DFT results

GAM gives Ru2Sr3Se7 (I4/mmm) an E_f of -0.6 eV/atom. DFT-HSE06 predicts that Fe2PdAlC (P4/mmm) (remark: doubtful) has an E_f of 0.0 eV/atom. DFT-HSE06 predicts that MoSc2O6 (I-42m) (in the Lu2MoO6 lattice) has an average nearest-neighbour interatomic distance of 1.973 Å and an average distance from the Sc site to its 6 nearest neighbors of 2.241 Å. r2SCAN+rVV10 gives AlNi5Se2 (I4/mmm) (+1.5% equibiaxial strain in (001)) a cell volume per atom of 15 A^3/atom. EAM (force field) gives Ni14CoPt (Amm2) a bulk modulus B0 of 177 GPa. DFT-r2SCAN predicts that Ir3NiSi2 (Ibam) has a density of 13.39 g/cm3, an average nearest-neighbour interatomic distance of 2.388 Å, a cell length a of 5.531 Å, a unit-cell parameter b of 11.02 Å and a lattice constant c of 5.626 Å. DFT-r2SCAN gives Ni2Pt2Co3Fe3 (Pm) a density of electronic states g(E) within roughly 0.2 eV on either side of the Fermi level of 0.616 states/eV per atom, a spin polarization around the Fermi energy of -61.37 % and a maximum atom-resolved spin moment of 3.023 Bohr magnetons. PET-OMat-S+D3(BJ) (machine-learned potential) predicts that Mo3WS4Se2Te2 (P3m1) (P3m1 ordered phase, 4% dissimilar pairs) has an energy relative to the P3m1 ordering with 0% unlike pairs of 0.464 meV atom⁻¹.